Relaxed structures from a DFT study of these cases:
- MoCl5 adsorbed on a full inhibitor layer of phenol (bound by phenol + OH* → C6H5O* + H2O; 4.1 per nm²) on amorphous SiO2 with 4.1 OH per nm²
- the reaction [C6H5O]* + MoCl5 → Cl* + [C6H5O]MoCl4 at a full inhibitor layer of phenol (bound by phenol + OH* → C6H5O* + H2O; 4.1 per nm²) on amorphous SiO2 with 4.1 OH per nm²
- MoCl5 adsorbed on a full inhibitor layer of phenol (bound by phenol + OH* → C6H5O* + H2O; 4.1 per nm²), less one molecule per cell, on amorphous SiO2 with 4.1 OH per nm²
- the reaction [C6H5O]* + MoCl5 → Cl* + [C6H5O]MoCl4 at a full inhibitor layer of phenol (bound by phenol + OH* → C6H5O* + H2O; 4.1 per nm²), less one molecule per cell, on amorphous SiO2 with 4.1 OH per nm²
- the reaction O-H* + MoCl5 → O-MoCl4* + HCl at a full inhibitor layer of phenol (bound by phenol + OH* → C6H5O* + H2O; 4.1 per nm²), less one molecule per cell, on amorphous SiO2 with 4.1 OH per nm²

They can include metastable forms and reference structures, such as a clean host or a free molecule. Learned potentials proposed many of the starting structures, and made any amorphous part.

A slab (C36Cl5H36MoO60Si29, net moment 1 μB), relaxed in r2SCAN+rVV10 with the first 34 atoms held:
167
Lattice="12.0481 0 0 -0.1842 12.0409 0 0 0 30" pbc="T T F"
H 6.495 8.504 6
H 1.397 2.37 6.221
H 5.891 4.253 6.189
H 11.44 11.547 6.236
O 0.269 11.591 6.618
O 0.771 2.226 6.933
O 8.161 3.645 7.092
H 10.633 4.226 7.212
Si 6.606 3.958 7.436
Si 6.571 8.685 7.449
Si 0.771 0.764 7.654
O 7.192 10.182 7.744
H 2.94 4.14 7.884
Si 9.444 3.98 8.027
O 5.941 2.668 8.148
O 7.549 7.546 8.092
O 5.076 8.57 8.086
O 2.237 0.405 8.21
O 6.488 5.182 8.481
O 9.145 0.083 8.704
O 11.695 0.874 8.784
O 9.067 5.368 8.81
O 3.884 10.753 8.875
O 9.703 2.679 8.951
Si 7.654 6.183 8.968
Si 7.948 10.878 9.001
Si 3.326 0.06 9.346
Si 10.2 1.178 9.301
Si 4.285 9.267 9.312
O 8.806 9.659 9.647
O 2.968 8.441 9.835
O 6.863 11.426 10.101
O 5.329 9.28 10.562
O 2.308 11.819 10.685
Si 3.005 4.312 9.327
O 3.022 5.907 9.452
O 4.467 1.164 9.659
Si 5.35 2.519 9.658
O 4.365 3.744 9.988
O 1.783 3.642 10.158
O 7.35 6.428 10.534
Si 2.847 7.024 10.577
O 6.517 2.632 10.786
O 10.319 1.096 10.91
Si 9.226 9.501 11.208
O 1.392 6.78 11.261
O 10.694 10.087 11.471
O 11.721 3.252 11.552
O 4.134 7.026 11.577
O 9.014 3.185 11.747
Si 1.286 3.342 11.671
O 9.054 7.983 11.709
Si 7.112 11.471 11.712
Si 10.423 2.372 11.916
Si 4.984 8.386 11.917
Si 7.581 2.451 11.99
Si 7.721 7.088 11.954
Si 2.027 0.32 12.13
O 7.892 0.871 12.089
O 8.209 10.376 12.091
O 2.002 1.963 12.2
O 0.325 11.9 12.365
O 6.437 7.948 12.485
O 1.626 4.605 12.663
Si 1.121 6.164 12.745
O 5.888 11.203 12.737
Si 11.398 10.699 12.792
O 3.986 9.235 12.865
O 8.11 5.992 13.085
O 2.79 11.627 13.223
O 10.641 1.895 13.437
O 11.654 6.201 13.361
O 0.199 9.446 13.35
O 7.066 2.849 13.477
O 1.88 7.267 13.676
H 6.097 5.017 13.81
Si 3.369 10.281 13.938
O 10.334 11.35 13.85
H 3.877 4.035 14.055
Si 1.12 8.555 14.339
H 0.933 1.713 14.428
Si 5.931 11.274 14.377
Si 10.174 0.773 14.502
C 5.416 5.434 14.537
C 4.159 4.87 14.686
Si 8.336 6.238 14.676
O 6.103 0.774 14.809
Si 7.225 1.928 14.819
O 8.644 1.129 14.886
Si 11.242 6.641 14.892
O 9.693 7.097 14.905
O 2.258 9.555 14.87
O 7.202 10.431 14.916
O 4.552 10.677 14.945
H 3.303 1.746 15.171
C 5.795 6.501 15.347
O 7.059 7.058 15.268
C 1.205 1.367 15.417
O 8.578 4.824 15.446
O 0.082 7.914 15.407
C 3.273 5.367 15.631
H 9.624 9.916 15.575
H 2.294 4.922 15.745
C 2.527 1.408 15.849
O 11.605 5.365 15.835
O 10.94 0.914 15.923
O 6.861 2.87 16.069
C 7.596 10.148 16.204
C 0.212 0.923 16.284
C 4.912 7.016 16.29
C 3.653 6.441 16.427
C 8.946 9.891 16.416
H 9.892 2.927 16.563
C 8.725 4.703 16.815
H 1 3.529 16.929
H 5.227 7.839 16.919
C 2.857 1.028 17.144
H 5.64 10.289 17.099
C 11.94 5.351 17.167
H 2.972 6.824 17.178
C 6.365 2.567 17.309
C 9.44 3.602 17.277
H 5.203 4.362 17.33
C 6.694 10.092 17.263
H 7.611 6.469 17.38
H 3.885 1.069 17.481
C 0.528 0.542 17.584
H 7.478 0.741 17.553
C 0.683 4.298 17.622
C 8.16 5.601 17.719
H 10.838 7.122 17.693
C 9.399 9.601 17.696
C 5.484 3.476 17.884
H 10.459 9.431 17.856
C 1.849 0.609 18.007
C 6.763 1.426 17.997
C 11.483 6.326 18.047
Cl 1.631 9.063 18.108
H 11.786 0.212 18.248
C 7.158 9.776 18.537
C 9.556 3.374 18.637
C 8.508 9.536 18.762
H 2.09 0.332 19.026
H 10.108 2.508 18.982
C 1.033 4.237 18.962
C 8.291 5.363 19.082
C 4.991 3.233 19.157
C 6.256 1.191 19.269
H 1.646 3.413 19.307
C 11.83 6.246 19.388
H 6.448 9.718 19.354
C 8.977 4.25 19.55
H 4.309 3.949 19.604
Cl 4.126 7.726 19.749
H 6.572 0.304 19.805
H 7.838 6.059 19.778
H 8.865 9.306 19.759
C 5.37 2.09 19.854
C 0.587 5.21 19.851
H 11.455 6.996 20.076
Mo 2.346 9.144 20.209
H 9.064 4.067 20.613
Cl 3.783 10.823 20.574
Cl 0.564 10.54 20.771
H 4.986 1.905 20.85
H 0.854 5.155 20.899
Cl 1.805 7.849 21.963

A slab (C36Cl5H36MoO60Si29, net moment 1 μB), relaxed in r2SCAN+rVV10 with the first 34 atoms held:
167
Lattice="12.0481 0 0 -0.1842 12.0409 0 0 0 30" pbc="T T F"
H 6.495 8.504 6
H 1.397 2.37 6.221
H 5.891 4.253 6.189
H 11.44 11.547 6.236
O 0.269 11.591 6.618
O 0.771 2.226 6.933
O 8.161 3.645 7.092
H 10.633 4.226 7.212
Si 6.606 3.958 7.436
Si 6.571 8.685 7.449
Si 0.771 0.764 7.654
O 7.192 10.182 7.744
H 2.94 4.14 7.884
Si 9.444 3.98 8.027
O 5.941 2.668 8.148
O 7.549 7.546 8.092
O 5.076 8.57 8.086
O 2.237 0.405 8.21
O 6.488 5.182 8.481
O 9.145 0.083 8.704
O 11.695 0.874 8.784
O 9.067 5.368 8.81
O 3.884 10.753 8.875
O 9.703 2.679 8.951
Si 7.654 6.183 8.968
Si 7.948 10.878 9.001
Si 3.326 0.06 9.346
Si 10.2 1.178 9.301
Si 4.285 9.267 9.312
O 8.806 9.659 9.647
O 2.968 8.441 9.835
O 6.863 11.426 10.101
O 5.329 9.28 10.562
O 2.308 11.819 10.685
Si 3.005 4.312 9.327
O 3.023 5.906 9.451
O 4.468 1.164 9.659
Si 5.35 2.519 9.658
O 4.365 3.744 9.989
O 1.783 3.642 10.157
O 7.35 6.427 10.534
Si 2.848 7.023 10.576
O 6.517 2.631 10.786
O 10.318 1.096 10.91
Si 9.226 9.501 11.208
O 1.391 6.779 11.258
O 10.694 10.086 11.472
O 11.721 3.252 11.551
O 4.134 7.026 11.577
O 9.013 3.185 11.745
Si 1.286 3.341 11.669
O 9.054 7.983 11.709
Si 7.111 11.47 11.712
Si 10.422 2.373 11.915
Si 4.984 8.386 11.917
Si 7.581 2.451 11.99
Si 7.721 7.087 11.954
Si 2.026 0.319 12.131
O 7.892 0.871 12.09
O 8.209 10.375 12.091
O 2.002 1.962 12.199
O 0.324 11.9 12.366
O 6.436 7.947 12.485
O 1.624 4.605 12.662
Si 1.12 6.164 12.743
O 5.888 11.202 12.736
Si 11.397 10.699 12.793
O 3.987 9.234 12.866
O 8.11 5.991 13.084
O 2.788 11.624 13.223
O 10.638 1.895 13.436
O 11.653 6.201 13.358
O 0.197 9.446 13.353
O 7.068 2.85 13.476
O 1.878 7.267 13.674
H 6.104 5.013 13.808
Si 3.367 10.28 13.939
O 10.332 11.349 13.851
H 3.884 4.029 14.041
Si 1.119 8.553 14.34
H 0.917 1.771 14.431
Si 5.929 11.274 14.376
Si 10.173 0.773 14.501
C 5.42 5.428 14.532
C 4.162 4.862 14.676
Si 8.336 6.235 14.676
O 6.101 0.775 14.807
Si 7.225 1.927 14.818
O 8.643 1.128 14.888
Si 11.242 6.638 14.891
O 9.693 7.093 14.907
O 2.258 9.552 14.871
O 7.2 10.433 14.918
O 4.55 10.678 14.945
H 3.294 1.796 15.152
C 5.795 6.494 15.345
O 7.058 7.053 15.27
C 1.201 1.396 15.405
O 8.579 4.82 15.445
O 0.082 7.91 15.408
C 3.272 5.358 15.617
H 9.62 9.915 15.583
H 2.293 4.912 15.726
C 2.527 1.432 15.826
O 11.606 5.359 15.83
O 10.943 0.915 15.92
O 6.859 2.868 16.069
C 7.589 10.144 16.206
C 0.219 0.919 16.269
C 4.907 7.008 16.285
C 3.649 6.431 16.416
C 8.939 9.886 16.422
H 9.896 2.926 16.561
C 8.721 4.697 16.814
H 1.006 3.523 16.914
H 5.219 7.831 16.916
C 2.871 1.016 17.106
H 5.631 10.286 17.095
C 11.934 5.337 17.163
H 2.964 6.813 17.164
C 6.362 2.562 17.308
C 9.438 3.596 17.275
H 5.2 4.358 17.327
C 6.683 10.086 17.262
H 3.903 1.053 17.434
H 7.6 6.457 17.378
H 7.469 0.732 17.55
C 0.55 0.503 17.554
C 0.682 4.284 17.612
C 8.149 5.59 17.717
H 10.818 7.095 17.7
C 9.386 9.589 17.702
C 5.481 3.471 17.881
H 10.445 9.416 17.865
C 1.875 0.564 17.966
C 6.756 1.419 17.993
C 11.467 6.3 18.049
Cl 1.576 8.993 18.113
H 11.817 0.148 18.217
C 7.142 9.763 18.536
C 9.547 3.363 18.635
C 8.492 9.521 18.765
H 2.128 0.259 18.973
H 10.101 2.497 18.98
C 1.026 4.212 18.952
C 8.274 5.347 19.08
C 4.985 3.227 19.154
C 6.246 1.182 19.264
H 1.643 3.389 19.293
H 6.429 9.703 19.35
C 11.807 6.209 19.391
C 8.96 4.233 19.547
H 4.305 3.943 19.601
H 6.56 0.293 19.799
C 0.569 5.175 19.848
H 7.814 6.039 19.776
Cl 4.089 7.706 19.754
H 8.844 9.285 19.762
C 5.363 2.083 19.85
H 11.424 6.95 20.084
Mo 2.299 9.111 20.211
H 9.04 4.047 20.611
Cl 3.723 10.805 20.572
Cl 0.499 10.496 20.75
H 4.982 1.901 20.848
H 0.831 5.112 20.897
Cl 1.766 7.829 21.974

A slab (C36Cl5H36MoO60Si29, net moment 1 μB), relaxed in r2SCAN+rVV10 with the first 34 atoms held:
167
Lattice="12.0481 0 0 -0.1842 12.0409 0 0 0 30" pbc="T T F"
H 6.495 8.504 6
H 1.397 2.37 6.221
H 5.891 4.253 6.189
H 11.44 11.547 6.236
O 0.269 11.591 6.618
O 0.771 2.226 6.933
O 8.161 3.645 7.092
H 10.633 4.226 7.212
Si 6.606 3.958 7.436
Si 6.571 8.685 7.449
Si 0.771 0.764 7.654
O 7.192 10.182 7.744
H 2.94 4.14 7.884
Si 9.444 3.98 8.027
O 5.941 2.668 8.148
O 7.549 7.546 8.092
O 5.076 8.57 8.086
O 2.237 0.405 8.21
O 6.488 5.182 8.481
O 9.145 0.083 8.704
O 11.695 0.874 8.784
O 9.067 5.368 8.81
O 3.884 10.753 8.875
O 9.703 2.679 8.951
Si 7.654 6.183 8.968
Si 7.948 10.878 9.001
Si 3.326 0.06 9.346
Si 10.2 1.178 9.301
Si 4.285 9.267 9.312
O 8.806 9.659 9.647
O 2.968 8.441 9.835
O 6.863 11.426 10.101
O 5.329 9.28 10.562
O 2.308 11.819 10.685
Si 3.006 4.312 9.327
O 3.026 5.906 9.45
O 4.468 1.164 9.659
Si 5.351 2.518 9.658
O 4.366 3.743 9.989
O 1.784 3.642 10.158
O 7.351 6.428 10.534
Si 2.848 7.023 10.575
O 6.519 2.63 10.785
O 10.321 1.098 10.91
Si 9.225 9.501 11.208
O 1.391 6.776 11.255
O 10.693 10.087 11.471
O 11.723 3.254 11.556
O 4.134 7.026 11.578
O 9.015 3.185 11.749
Si 1.289 3.342 11.671
O 9.054 7.983 11.709
Si 7.112 11.471 11.712
Si 10.424 2.373 11.918
Si 4.985 8.385 11.917
Si 7.582 2.45 11.99
Si 7.722 7.087 11.954
Si 2.027 0.319 12.131
O 7.896 0.871 12.089
O 8.207 10.374 12.091
O 2.003 1.962 12.201
O 0.326 11.899 12.368
O 6.437 7.946 12.485
O 1.633 4.605 12.663
Si 1.125 6.163 12.742
O 5.887 11.208 12.736
Si 11.395 10.7 12.793
O 3.989 9.235 12.866
O 8.113 5.992 13.084
O 2.791 11.627 13.223
O 10.641 1.896 13.439
O 11.66 6.195 13.363
O 0.191 9.447 13.357
O 7.064 2.848 13.475
O 1.882 7.273 13.667
H 6.106 5.006 13.836
O 10.328 11.351 13.848
Si 3.37 10.281 13.938
H 3.873 4.051 14.077
Si 1.121 8.555 14.338
H 0.93 1.702 14.425
Si 5.93 11.277 14.376
Si 10.172 0.774 14.503
C 5.423 5.441 14.551
C 4.159 4.892 14.698
Si 8.346 6.233 14.675
O 6.103 0.776 14.814
Si 7.223 1.931 14.82
O 8.643 1.134 14.889
Si 11.252 6.633 14.896
O 9.703 7.088 14.908
O 2.258 9.556 14.869
O 7.203 10.434 14.913
O 4.552 10.678 14.945
H 3.3 1.751 15.168
C 5.807 6.516 15.347
O 7.075 7.06 15.272
C 1.203 1.366 15.416
O 8.582 4.815 15.437
O 0.091 7.907 15.41
C 3.271 5.412 15.628
H 9.619 9.876 15.552
H 2.286 4.98 15.74
C 2.525 1.415 15.849
O 11.618 5.358 15.838
O 10.94 0.907 15.924
O 6.853 2.878 16.065
C 7.603 10.158 16.2
C 0.211 0.924 16.286
C 4.921 7.055 16.275
C 3.656 6.494 16.411
C 8.95 9.875 16.401
H 9.93 2.933 16.534
C 8.737 4.687 16.806
H 1.043 3.54 16.924
H 5.24 7.885 16.893
C 2.855 1.047 17.147
H 2.971 6.896 17.149
H 5.66 10.351 17.113
C 11.957 5.346 17.17
C 6.365 2.585 17.31
C 9.469 3.592 17.255
H 5.182 4.368 17.313
C 6.711 10.133 17.269
H 7.594 6.427 17.388
H 3.883 1.096 17.485
C 0.528 0.555 17.589
H 7.497 0.774 17.571
C 0.716 4.303 17.62
C 8.16 5.567 17.718
H 10.828 7.097 17.703
C 9.41 9.591 17.679
H 10.467 9.4 17.83
C 5.476 3.492 17.877
C 1.849 0.631 18.013
C 6.777 1.457 18.01
C 11.489 6.312 18.052
Cl 1.591 9.088 18.124
H 11.787 0.226 18.255
C 7.182 9.824 18.541
C 9.595 3.355 18.613
C 8.53 9.558 18.756
H 10.164 2.496 18.949
H 2.09 0.365 19.035
C 1.072 4.245 18.958
C 8.301 5.321 19.079
C 4.993 3.261 19.157
C 6.28 1.234 19.288
H 1.698 3.429 19.3
C 11.842 6.235 19.392
H 6.48 9.791 19.366
C 9.007 4.215 19.535
H 4.307 3.975 19.598
Cl 4.138 7.768 19.71
H 6.61 0.358 19.835
H 7.838 6.002 19.783
H 8.891 9.332 19.751
C 5.388 2.131 19.867
C 0.615 5.21 19.85
H 11.458 6.977 20.083
Mo 2.369 9.188 20.199
Cl 3.824 10.859 20.549
H 9.102 4.026 20.597
Cl 0.613 10.589 20.818
H 5.013 1.956 20.868
H 0.887 5.158 20.897
Cl 1.85 7.876 21.946

A slab (C36Cl5H36MoO60Si29, net moment 1 μB), relaxed in r2SCAN+rVV10 with the first 34 atoms held:
167
Lattice="12.0481 0 0 -0.1842 12.0409 0 0 0 30" pbc="T T F"
H 6.495 8.504 6
H 1.397 2.37 6.221
H 5.891 4.253 6.189
H 11.44 11.547 6.235
O 0.269 11.591 6.618
O 0.771 2.226 6.933
O 8.161 3.645 7.092
H 10.633 4.226 7.212
Si 6.606 3.958 7.436
Si 6.571 8.685 7.449
Si 0.771 0.764 7.654
O 7.192 10.182 7.744
H 2.94 4.14 7.884
Si 9.444 3.98 8.027
O 5.941 2.668 8.148
O 7.549 7.546 8.092
O 5.076 8.57 8.086
O 2.237 0.405 8.21
O 6.488 5.182 8.481
O 9.145 0.083 8.704
O 11.695 0.874 8.784
O 9.067 5.368 8.81
O 3.884 10.753 8.875
O 9.703 2.679 8.951
Si 7.654 6.183 8.968
Si 7.948 10.878 9.001
Si 3.326 0.06 9.346
Si 10.2 1.178 9.301
Si 4.285 9.267 9.312
O 8.806 9.659 9.647
O 2.968 8.441 9.835
O 6.863 11.426 10.101
O 5.329 9.28 10.562
O 2.308 11.819 10.685
Si 2.999 4.299 9.333
O 2.931 5.885 9.543
O 4.471 1.173 9.668
Si 5.367 2.527 9.682
O 4.38 3.763 9.982
O 1.791 3.548 10.113
O 7.338 6.426 10.544
Si 2.795 7.051 10.624
O 10.319 1.063 10.901
O 6.506 2.657 10.865
Si 9.234 9.453 11.191
O 10.758 9.927 11.336
O 1.345 6.88 11.352
O 11.719 3.253 11.525
Si 1.284 3.321 11.635
O 4.084 7.063 11.628
O 9.005 7.959 11.747
Si 7.14 11.454 11.706
O 9.059 3.155 11.763
Si 10.46 2.329 11.91
Si 4.938 8.435 11.926
Si 7.617 2.449 12.045
Si 7.643 7.097 11.984
Si 2.016 0.329 12.122
O 7.886 0.862 12.091
O 8.28 10.398 12.071
O 1.973 1.959 12.215
O 0.32 11.857 12.256
O 6.385 8.007 12.484
O 1.646 4.623 12.56
Si 11.509 10.555 12.613
O 5.921 11.145 12.725
Si 1.106 6.144 12.792
O 3.939 9.3 12.855
O 0.43 9.359 13.09
O 7.883 6.059 13.203
O 2.742 11.68 13.269
O 10.766 1.769 13.389
O 11.682 6.063 13.51
O 7.309 2.807 13.61
O 10.406 11.111 13.675
O 1.891 7.168 13.803
Si 3.347 10.333 13.958
H 3.704 4.826 14.223
Si 1.145 8.552 14.297
Si 10.395 0.529 14.362
Si 5.974 11.26 14.36
H 4.766 6.905 14.543
H 5.263 3.002 14.672
O 6.305 0.759 14.768
O 8.893 0.852 14.813
Si 8.072 6.398 14.791
Si 7.558 1.767 14.862
C 3.398 4.006 14.858
O 2.245 9.572 14.873
O 7.206 10.398 14.949
O 4.549 10.772 14.93
Si 11.206 6.657 14.975
O 9.622 6.843 14.972
C 4.281 2.969 15.115
H 1.437 4.803 15.256
O 7.196 7.662 15.284
O -0.072 8.074 15.253
C 2.129 3.992 15.419
C 4.839 7.257 15.567
H 9.581 9.661 15.585
O 7.647 5.098 15.659
Cl 11.675 0.489 15.926
C 3.915 1.926 15.95
H 2.791 6.852 16.05
C 6.063 7.68 16.067
H 4.593 1.122 16.188
C 1.721 2.945 16.222
O 11.668 5.671 16.199
C 7.728 10.513 16.216
O 7.474 2.488 16.29
H 10.076 2.995 16.377
C 3.736 7.232 16.416
C 9.03 10.076 16.418
C 2.636 1.93 16.487
H 0.73 2.912 16.651
H 5.301 4.566 16.693
C 7.32 5.193 17.01
H 5.949 11.314 17.132
O 2.269 0.903 17.289
C 9.628 2.749 17.333
C 6.985 11.029 17.274
C 8.272 2.458 17.407
C 6.038 4.866 17.422
H 10.414 7.674 17.449
C 6.18 8.111 17.384
C 11.903 6.117 17.496
H 9.293 5.758 17.595
C 3.838 7.666 17.728
C 9.603 10.199 17.677
H 1.417 4.682 17.838
H 7.154 8.386 17.764
H 10.64 9.914 17.816
C 8.284 5.57 17.929
C 11.167 7.165 18.039
C 5.064 8.116 18.205
Cl 1.418 10.149 18.174
C 0.822 5.478 18.261
H 2.972 7.64 18.377
C 10.379 2.775 18.501
H 11.437 3.011 18.46
C 7.558 11.111 18.536
C 7.661 2.215 18.629
H 6.596 2.021 18.656
C 8.872 10.712 18.742
C 5.716 4.955 18.768
Mo 2.278 0.184 18.948
H 4.71 4.708 19.086
H 5.165 8.439 19.234
C 7.954 5.665 19.275
C 11.387 7.555 19.353
H 6.97 11.498 19.358
C 1.033 5.874 19.576
Cl 2.944 2.301 19.706
C 9.779 2.536 19.731
C 6.666 5.365 19.698
H 9.328 10.816 19.719
C 8.418 2.262 19.789
H 10.807 8.373 19.762
Cl 3.968 11.323 19.816
H 8.718 5.958 19.986
C 0.293 6.91 20.131
H 1.788 5.362 20.161
Cl 0.459 0.281 20.269
H 10.369 2.58 20.638
H 7.935 2.09 20.744
H 6.405 5.434 20.747
H 0.461 7.22 21.154

A slab (C30ClH31O59Si29), relaxed in r2SCAN+rVV10 with the first 34 atoms held:
150
Lattice="12.0481 0 0 -0.1842 12.0409 0 0 0 30" pbc="T T F"
H 6.495 8.504 6
H 1.397 2.37 6.221
H 5.891 4.253 6.189
H 11.44 11.547 6.235
O 0.269 11.591 6.618
O 0.771 2.226 6.933
O 8.161 3.645 7.092
H 10.633 4.226 7.212
Si 6.606 3.958 7.436
Si 6.571 8.685 7.449
Si 0.771 0.764 7.654
O 7.192 10.182 7.744
H 2.94 4.14 7.884
Si 9.444 3.98 8.027
O 5.941 2.668 8.148
O 7.549 7.546 8.092
O 5.076 8.57 8.086
O 2.237 0.405 8.21
O 6.488 5.182 8.481
O 9.145 0.083 8.704
O 11.695 0.874 8.784
O 9.067 5.368 8.81
O 3.884 10.753 8.875
O 9.703 2.679 8.951
Si 7.654 6.183 8.968
Si 7.948 10.878 9.001
Si 3.326 0.06 9.346
Si 10.2 1.178 9.301
Si 4.285 9.267 9.312
O 8.806 9.659 9.647
O 2.968 8.441 9.835
O 6.863 11.426 10.101
O 5.329 9.28 10.562
O 2.308 11.819 10.685
Si 3.015 4.295 9.324
O 3.02 5.89 9.454
O 4.471 1.164 9.663
Si 5.362 2.517 9.667
O 4.378 3.745 9.991
O 1.8 3.583 10.129
O 7.334 6.399 10.54
Si 2.838 7.02 10.562
O 6.521 2.639 10.811
O 10.331 1.094 10.907
O 1.371 6.78 11.222
Si 9.206 9.467 11.21
O 11.727 3.273 11.539
O 10.701 9.982 11.474
Si 1.296 3.313 11.645
O 4.107 7.033 11.585
O 9.006 7.954 11.719
Si 7.115 11.478 11.713
O 9.036 3.185 11.759
Si 10.444 2.37 11.91
Si 4.953 8.4 11.914
Si 7.597 2.462 12.013
Si 7.663 7.074 11.965
Si 2.007 0.288 12.136
O 7.902 0.879 12.091
O 8.21 10.375 12.084
O 1.952 1.927 12.216
O 0.327 11.8 12.351
O 6.402 7.973 12.464
O 1.695 4.593 12.599
Si 1.143 6.136 12.697
O 5.881 11.24 12.736
Si 11.405 10.602 12.789
O 3.971 9.261 12.862
O 7.943 6.027 13.176
O 11.691 6.105 13.329
O 2.751 11.625 13.265
O 10.704 1.862 13.414
O 0.168 9.356 13.416
O 7.143 2.863 13.524
O 1.909 7.222 13.637
O 10.322 11.283 13.801
Si 3.358 10.278 13.961
H 5.573 5.779 14.082
Si 1.139 8.467 14.366
Si 5.927 11.33 14.376
Si 10.256 0.71 14.455
H 1.049 3.889 14.718
Si 8.204 6.503 14.719
O 6.148 0.828 14.832
O 8.734 1.055 14.849
Si 7.349 1.906 14.833
Si 11.198 6.55 14.834
O 9.701 7.124 14.751
C 5.153 6.31 14.928
O 2.263 9.502 14.878
O 7.21 10.504 14.904
O 4.544 10.734 14.943
H 3.384 5.115 14.97
O 7.146 7.658 15.161
C 3.92 5.93 15.441
O 0.139 7.722 15.414
H 9.511 9.485 15.359
C 5.866 7.332 15.551
C 1.054 3.875 15.799
O 8.07 5.297 15.791
O 11.16 5.287 15.845
H 2.76 2.589 15.938
Cl 11.419 0.839 16.108
C 7.785 10.456 16.148
O 7.204 2.79 16.163
C 9.042 9.874 16.25
C 2.006 3.136 16.493
C 0.085 4.576 16.503
C 3.376 6.582 16.54
C 5.319 8.013 16.632
H 2.418 6.27 16.94
H 5.907 4.744 17.132
C 7.858 5.614 17.13
C 4.074 7.638 17.117
H 5.901 8.787 17.113
H 6.155 11.384 17.206
C 7.143 10.944 17.281
H 9.498 2.805 17.413
H 9.738 6.614 17.386
C 7.395 2.406 17.467
C 9.664 9.79 17.486
H 10.649 9.34 17.552
C 6.66 5.241 17.726
H 5.32 1.988 17.762
C 1.98 3.085 17.88
C 0.038 4.522 17.892
C 8.82 6.3 17.861
C 8.66 2.504 18.031
H 3.66 8.162 17.97
C 6.295 2.044 18.234
H 2.718 2.504 18.419
H 11.302 5.053 18.419
C 7.773 10.847 18.516
C 0.989 3.773 18.573
C 9.034 10.278 18.626
C 6.444 5.524 19.066
C 8.588 6.589 19.201
C 8.816 2.255 19.387
H 7.27 11.232 19.394
H 5.509 5.223 19.523
C 6.463 1.805 19.591
H 9.52 10.215 19.591
H 0.955 3.73 19.656
H 9.802 2.34 19.83
C 7.406 6.194 19.812
H 9.338 7.135 19.761
H 5.604 1.538 20.198
C 7.72 1.917 20.174
H 7.23 6.418 20.857
H 7.846 1.738 21.235
